gas-phase reaction BH2(OEt) → BH2(OH) + C2H4 by transition-state theory on PBE0-D3(BJ) (remark: not checked against measurements) => log10(k∞/s⁻¹) at 200 °C -15.2, log10(k∞/s⁻¹) at 300 °C -10.1, log10(k∞/s⁻¹) at 400 °C -6.5
gas-phase reaction Ti(OiPr)4 → TiH(OiPr)3 + Me2CO by transition-state theory on ωB97M(2)//PBE0-D3(BJ) (remark: not checked against measurements; the saddle lies below the separated products) => log10(k∞/s⁻¹) at 200 °C -7.8, log10(k∞/s⁻¹) at 300 °C -4.0, log10(k∞/s⁻¹) at 400 °C -1.3
the gas-phase reaction Si(NHiPr)(NMe2)3 → SiH(NMe2)3 + HN=CMe2 by transition-state theory on ωB97M(2)//PBE0-D3(BJ) (remark: not checked against measurements) => log10(k∞/s⁻¹) at 200 °C -21.5, log10(k∞/s⁻¹) at 300 °C -15.5, log10(k∞/s⁻¹) at 400 °C -11.3
gas-phase reaction Ti(NMe2)3(NEt2) → TiH(NMe2)3 + EtN=CHMe by transition-state theory on r2SCAN-D4//PBE0-D3(BJ) (remark: not checked against measurements) => log10(k∞/s⁻¹) at 200 °C -7.5, log10(k∞/s⁻¹) at 300 °C -3.9, log10(k∞/s⁻¹) at 400 °C -1.4
gas-phase reaction TaCl4(OMe) → TaHCl4 + HCHO by transition-state theory on ωB97M(2)//PBE0-D3(BJ) (remark: not checked against measurements; the saddle lies below the separated products) => log10(k∞/s⁻¹) at 200 °C -11.1, log10(k∞/s⁻¹) at 300 °C -6.8, log10(k∞/s⁻¹) at 400 °C -3.8
the gas-phase reaction TeH(iPr) → Te + C3H8 by transition-state theory on r2SCAN-D4//PBE0-D3(BJ) (remark: not checked against measurements; the products need a change of spin) => log10(k∞/s⁻¹) at 200 °C -3.7, log10(k∞/s⁻¹) at 300 °C -0.8, log10(k∞/s⁻¹) at 400 °C 1.3
gas-phase reaction ZnH(NHtBu) → ZnH(NH2) + Me2C=CH2 by transition-state theory on PBE0-D3(BJ) (remark: not checked against measurements) => log10(k∞/s⁻¹) at 200 °C -15.9, log10(k∞/s⁻¹) at 300 °C -10.8, log10(k∞/s⁻¹) at 400 °C -7.2
the gas-phase reaction TiCl3(NHEt) → TiCl3(NH2) + C2H4 by transition-state theory on ωB97M-V//PBE0-D3(BJ) (remark: not checked against measurements) => log10(k∞/s⁻¹) at 200 °C -19.8, log10(k∞/s⁻¹) at 300 °C -13.9, log10(k∞/s⁻¹) at 400 °C -9.7
the gas-phase reaction AlH2(OH) → AlH + H2O by transition-state theory on ωB97M-V//PBE0-D3(BJ) (remark: not checked against measurements) => log10(k∞/s⁻¹) at 200 °C -20.4, log10(k∞/s⁻¹) at 300 °C -14.4, log10(k∞/s⁻¹) at 400 °C -10.2
the gas-phase reaction AlMe2(nBu) → AlHMe2 + C4H8, C4H8: 1-butene by transition-state theory on CCSD(T)//PBE0-D3(BJ) (remark: not checked against measurements) => log10(k∞/s⁻¹) at 200 °C -0.7, log10(k∞/s⁻¹) at 300 °C 1.7, log10(k∞/s⁻¹) at 400 °C 3.5
gas-phase reaction AlH2(OSiMe3) → AlH + SiMe3(OH) by transition-state theory on ωB97M-V//PBE0-D3(BJ) (remark: not checked against measurements) => log10(k∞/s⁻¹) at 200 °C -21.7, log10(k∞/s⁻¹) at 300 °C -15.6, log10(k∞/s⁻¹) at 400 °C -11.4
gas-phase reaction Ta(NEt2)5 → Ta(NHEt)(NEt2)4 + C2H4 by transition-state theory on ωB97M(2)//PBE0-D3(BJ) (remark: not checked against measurements) => log10(k∞/s⁻¹) at 200 °C -19.2, log10(k∞/s⁻¹) at 300 °C -13.5, log10(k∞/s⁻¹) at 400 °C -9.5
gas-phase reaction AlMe2Et → AlHMe2 + C2H4 by transition-state theory on r2SCAN-D4//PBE0-D3(BJ) (remark: not checked against measurements; the saddle lies below the separated products) => log10(k∞/s⁻¹) at 200 °C -1.0, log10(k∞/s⁻¹) at 300 °C 1.3, log10(k∞/s⁻¹) at 400 °C 2.9
gas-phase reaction Al(vinyl)Cl2 → AlHCl2 + C2H2 by transition-state theory on CCSD(T)//PBE0-D3(BJ) (remark: not checked against measurements) => log10(k∞/s⁻¹) at 200 °C -10.6, log10(k∞/s⁻¹) at 300 °C -6.4, log10(k∞/s⁻¹) at 400 °C -3.5
gas-phase reaction GeH3Br → GeH2 + HBr by transition-state theory on ωB97M-V (remark: not checked against measurements) => log10(k∞/s⁻¹) at 200 °C -10.0, log10(k∞/s⁻¹) at 300 °C -5.8, log10(k∞/s⁻¹) at 400 °C -2.8
the gas-phase reaction AlH2(iPr) → AlH3 + propene by transition-state theory on CCSD(T)//PBE0-D3(BJ) (remark: not checked against measurements) => log10(k∞/s⁻¹) at 200 °C -0.7, log10(k∞/s⁻¹) at 300 °C 1.7, log10(k∞/s⁻¹) at 400 °C 3.3
gas-phase reaction InCl2(OMe) → InHCl2 + HCHO by transition-state theory on r2SCAN-D4//PBE0-D3(BJ) (remark: not checked against measurements) => log10(k∞/s⁻¹) at 200 °C -1.7, log10(k∞/s⁻¹) at 300 °C 0.8, log10(k∞/s⁻¹) at 400 °C 2.7
the gas-phase reaction GaCl2(OiPr) → GaCl2(OH) + propene by transition-state theory on ωB97M(2)//PBE0-D3(BJ) (remark: not checked against measurements) => log10(k∞/s⁻¹) at 200 °C -13.2, log10(k∞/s⁻¹) at 300 °C -8.4, log10(k∞/s⁻¹) at 400 °C -5.1
gas-phase reaction Sr(OiPr)2 → Sr(OH)(OiPr) + propene by transition-state theory on ωB97M(2)//PBE0-D3(BJ) (remark: not checked against measurements) => log10(k∞/s⁻¹) at 200 °C -15.5, log10(k∞/s⁻¹) at 300 °C -10.5, log10(k∞/s⁻¹) at 400 °C -6.9
gas-phase reaction GeH3(iBu) → GeH2 + isobutane by transition-state theory on ωB97M-V//PBE0-D3(BJ) (remark: not checked against measurements) => log10(k∞/s⁻¹) at 200 °C -14.3, log10(k∞/s⁻¹) at 300 °C -9.5, log10(k∞/s⁻¹) at 400 °C -6.0
gas-phase reaction VO(OiPr)3 → VO(OH)(OiPr)2 + propene by transition-state theory on PBE0-D3(BJ) (remark: not checked against measurements) => log10(k∞/s⁻¹) at 200 °C -11.6, log10(k∞/s⁻¹) at 300 °C -7.0, log10(k∞/s⁻¹) at 400 °C -3.8
gas-phase reaction ZnMe(iBu) → ZnHMe + Me2C=CH2 by transition-state theory on CCSD(T)//PBE0-D3(BJ) (remark: not checked against measurements) => log10(k∞/s⁻¹) at 200 °C -6.8, log10(k∞/s⁻¹) at 300 °C -3.3, log10(k∞/s⁻¹) at 400 °C -0.8
gas-phase reaction SbH2(vinyl) → SbH + C2H4 by transition-state theory on PBE0-D3(BJ) (remark: not checked against measurements; the products need a change of spin) => log10(k∞/s⁻¹) at 200 °C -1.5, log10(k∞/s⁻¹) at 300 °C 1.1, log10(k∞/s⁻¹) at 400 °C 2.9
gas-phase reaction GaH2(CF3) → GaH + CHF3 by transition-state theory on CCSD(T)//PBE0-D3(BJ) (remark: not checked against measurements) => log10(k∞/s⁻¹) at 200 °C -13.1, log10(k∞/s⁻¹) at 300 °C -8.4, log10(k∞/s⁻¹) at 400 °C -5.1
gas-phase reaction SiH2I2 → SiI2 + H2 by transition-state theory on r2SCAN-D4//PBE0-D3(BJ) (remark: not checked against measurements) => log10(k∞/s⁻¹) at 200 °C -13.9, log10(k∞/s⁻¹) at 300 °C -9.1, log10(k∞/s⁻¹) at 400 °C -5.7
the gas-phase reaction BCl2(OtBu) → BCl2(OH) + Me2C=CH2 by transition-state theory on PBE0-D3(BJ) (remark: not checked against measurements) => log10(k∞/s⁻¹) at 200 °C -6.3, log10(k∞/s⁻¹) at 300 °C -2.6, log10(k∞/s⁻¹) at 400 °C -0.1
gas-phase reaction Ba(NMe2)2 → BaH(NMe2) + MeN=CH2 by transition-state theory on CCSD(T)//PBE0-D3(BJ) (remark: not checked against measurements; the saddle lies below the separated products) => log10(k∞/s⁻¹) at 200 °C 0.5, log10(k∞/s⁻¹) at 300 °C 3.8, log10(k∞/s⁻¹) at 400 °C 5.8
gas-phase reaction ZnHEt → ZnH2 + C2H4 by transition-state theory on PBE0-D3(BJ) (remark: not checked against measurements) => log10(k∞/s⁻¹) at 200 °C -7.5, log10(k∞/s⁻¹) at 300 °C -4.0, log10(k∞/s⁻¹) at 400 °C -1.4
gas-phase reaction Ge(NEt2)2 → GeH(NEt2) + EtN=CHMe by transition-state theory on PBE0-D3(BJ) (remark: not checked against measurements) => log10(k∞/s⁻¹) at 200 °C -1.1, log10(k∞/s⁻¹) at 300 °C 1.5, log10(k∞/s⁻¹) at 400 °C 3.3
the gas-phase reaction Si(NHtBu)4 → Si(NH2)(NHtBu)3 + Me2C=CH2 by transition-state theory on r2SCAN-D4//PBE0-D3(BJ) (remark: not checked against measurements) => log10(k∞/s⁻¹) at 200 °C -16.7, log10(k∞/s⁻¹) at 300 °C -11.5, log10(k∞/s⁻¹) at 400 °C -7.8
gas-phase reaction HfCp2(OiPr)2 → HfCp2H(OiPr) + Me2CO by transition-state theory on PBE0-D3(BJ) (remark: not checked against measurements) => log10(k∞/s⁻¹) at 200 °C -10.1, log10(k∞/s⁻¹) at 300 °C -6.0, log10(k∞/s⁻¹) at 400 °C -3.1
gas-phase reaction InH2(SiMe3) → InH + SiHMe3 by transition-state theory on r2SCAN-D4//PBE0-D3(BJ) (remark: not checked against measurements) => log10(k∞/s⁻¹) at 200 °C -0.8, log10(k∞/s⁻¹) at 300 °C 1.5, log10(k∞/s⁻¹) at 400 °C 3.1